Calculated properties

According to DFT-PBEsol, monoclinic Cu<sub>4</sub>AgCo in C2/m, no. 12 ((2,2) superlattice) has a mean distance from Ag to its 12 nearest neighbours of 2.617 Å and a mean distance from Co to its 12 nearest neighbours of 2.558 Å.
At the DFT-r2SCAN level, orthorhombic Cu<sub>4</sub>AuAg in Amm2, no. 38 ((1,1) superlattice) shows a mean distance from Ag to its 12 nearest neighbours of 2.694 Å.